First-principles data

La2PdSi3 (space group Fmmm), Ca substituting for La (next to 4 Pd and 8 Si), 1 in 8 by PBEsol => density of states within about 0.4 eV of the Fermi level 0.429 states/eV per atom
Mg3La3AuIn2 (space group P31m), Hg substituting for In, 1 in 12 by OFR2 => density of states within about 0.4 eV of the Fermi level 0.855 states/eV per atom